Calculated properties

When F-43m GaAs(110) on R-3m KLaS2(10-14) is calculated with r2SCAN+rVV10 with HSE06 band edges, the VBM of the film relative to the substrate is 1.67 eV and the CBM of the film relative to the substrate is -0.474 eV.

When cubic ZnS(110) on top of MgO(100) is calculated with r2SCAN+rVV10 with HSE06 band edges, the VBM of the film relative to the substrate is -0.255 eV and the CBM of the film relative to the substrate is -3.54 eV.